First-principles data

magnesia, magnesium-site platinum (PtMg), charge -1, spin 1/2, about D4h symmetry, nucleus: Mg with 6 O at 2.09 to 2.13 Å, 2.95 Å from the atom with the most spin, mean of 4 alike by r2SCAN on HSE06 geometries => CQ(²⁵Mg) -1.64 MHz, Voronoi spin population of the atom -0.002 electrons